{"compound": "Cd2S6SeZn5", "space_group": "R3m", "method": "LDA", "hole effective mass mh* harmonically averaged over directions [m₀]": 0.384}
{"compound": "Co4SiGe3", "space_group": "R3", "system": "+2% biaxial strain in the (0001) plane", "method": "PET-OMat-S (machine-learned potential)", "strain energy Es [meV per atom]": 9.229, "avg. in-plane stress (+ = tension) [GPa]": 5.947}
{"compound": "GeN2Sn", "space_group": "Ima2", "system": "+1% biaxial strain in the (001) plane", "method": "PBE+D3", "remark": "doubtful: the differences between the cells may be largely numerical noise or rounding", "conduction-band effective mass [m₀]": 0.27}
{"compound": "Co2Te3", "space_group": "R-3", "method": "PBE+D2", "average volume per atom [Å3/atom]": 20.6}